Calculated properties

| Compound | Theory | Remark | Result |
|---|---|---|---|
| junction between BaGe0.5Hf0.5O3 and LaLu0.5Sc0.5O3 grown on LaLu0.5Sc0.5O3(001) | a dielectric-dependent hybrid + SOC | this method failed a lab check: barrier for electrons | conduction band lineup (second layer measured from the first layer) 0.847 eV |
| P6/mmm ScB2(0001) on 6H SiC(0001)B | r2SCAN+rVV10 with HSE06 band edges | this method failed a lab check: a barrier's change between two metals on one substrate | Schottky barrier height for electrons 0.64 eV; Schottky barrier height for holes 2.27 eV |
| Ia-3 Lu2O3(100) on Pmc21 ScAlN2(010) [wurtzite (10-10)] | r2SCAN+rVV10 | - | work of separation W_sep 1.99 J m⁻²; d_min (film–substrate) 2.00 Å; interface dipole -0.47 eV |
| Ni (111) on a thortveitite-structured Y₂Si₂O₇ (110) substrate | r2SCAN+rVV10 with HSE06 band edges | - | Schottky barrier height for electrons 2.63 eV |